Calculations on SrZrO2Br2 in P4mm with PBE+D3(BJ) yield a mean electron mass of 0.94 m_e.
Calculations on a sheet of WMoS3Se with GLLB-SC yield a mean electron mass of 0.38 m_e.
Calculations on MgCdZn4O6 in Cm with PBEsol yield a mean electron mass of 0.13 m_e.
With PBE, we obtain for delafossite AgTaN2 in R-3m a mean electron mass of 0.35 m_e.
With optB88-vdW, we obtain for Sn2S3Se in P3m1 ((0001) biaxial strain, ε = -0.5%) a mean electron mass of 0.35 m_e.
With GFN1-xTB (tight binding), we obtain for titania in Pnma ((001) biaxial strain, ε = +3%) (remark: doubtful: it relaxed to a cell whose proportions differ from the given one's by over 8%) a mean electron mass of 2.32 m_e. Measurements on unstrained TiO2 (anatase, I41/amd) find an electron mass of 1 m_e (smallest effective mass, slightly oxygen-deficient).
Calculations on HgZnSn2O6 in R3 ((0001) plane strained biaxially by +2.4%, remaining dimensions unchanged) with PBEsol yield a mean electron mass of 0.09 m_e.
Calculations on lithium indium telluride in P-4m2 with rev-vdW-DF2 yield a mean electron mass of 0.12 m_e.
Calculations on Al5InN6 in P31m with r²SCAN yield a mean electron mass of 0.30 m_e.
With PBEsol, we obtain for Sr2ZrSnO6 in I4/m ((110) biaxial strain, ε = +2%) (remark: doubtful) a mean electron mass of 0.49 m_e.
Calculations on Al3P2As in Imm2 with PBEsol (remark: doubtful) yield a mean electron mass of 0.31 m_e.
Calculations on Ga4TeSe2S in Cm (+2.4% biaxial strain in the (001) plane) with PBEsol yield a mean electron mass of 0.19 m_e.
Calculations on WMoO6 in P4cc with PBEsol (remark: doubtful) yield a mean electron mass of 0.24 m_e.
With PBE, we obtain for tin sesquioxide in P2_1/c (in the unit cell of Pb2O3) a mean electron mass of 1.24 m_e.
Calculations on AlBNP in P3m1 with r²SCAN yield a mean electron mass of 0.42 m_e.
Calculations on AlBP2 in P3m1 ((0001) plane strained biaxially by +2%, remaining dimensions unchanged) with PBEsol yield a mean electron mass of 0.41 m_e.
With PBEsol, we obtain for CaZn3O4 in Amm2 ((010) biaxial strain, ε = +2%) a mean electron mass of 0.22 m_e.
With PBE, we obtain for Pb7S2Se5 in R-3m (remark: doubtful) a mean electron mass of 0.14 m_e.
Calculations on Sn2GeSiO8 in I-4 with PBE yield a mean electron mass of 0.23 m_e.
Calculations on Ge2ZrTiO6 in I4mm with revTPSS yield a mean electron mass of 0.41 m_e.
With LDA, we obtain for In3Al3PAs5 in Cm a mean electron mass of 0.05 m_e.
With PBE, we obtain for lithium fluoride a mean electron mass of 0.90 m_e.
Calculations on PbFCl-type zirconium oxysulfide with PBEsol yield a mean electron mass of 0.40 m_e.
Calculations on β-InSe in P63/mmc (-1.5% biaxial strain in the (0001) plane) with r2SCAN+D3(BJ)-ATM yield a mean electron mass of 0.13 m_e. Experimentally, unstrained InSe (phase not stated) has an electron mass of 0.143 m_e.
With PBE, we obtain for an ultrathin sheet of Hf3S4Se2 (isotropic in-plane strain of +0.75%) (remark: doubtful) a mean electron mass of 0.42 m_e.
Calculations on PZT 50/50 in Pmm2 with rSCAN (remark: doubtful) yield a mean electron mass of 1.12 m_e.
Calculations on GaAl2B3As6 in P3m1 with r²SCAN yield a mean electron mass of 0.21 m_e.
Calculations on InGaAlP3 in Cm (uniaxial [010] strain of -4.5%) with RPBE (remark: doubtful) yield a mean electron mass of 0.34 m_e.
With PBEsol, we obtain for LaYAl2O6 in R32 (uniaxial ε_[0001] = +2.4%, ε⊥ = 0) a mean electron mass of 1.29 m_e.
Calculations on Ba2TiPbO6 in Fm-3m with LAK yield a mean electron mass of 0.35 m_e.
Calculations on Cd4SiS6 in Cc with GLLB-SC yield a mean electron mass of 0.23 m_e.
With PBE, we obtain for GeZrO3 in Amm2 a mean electron mass of 0.60 m_e.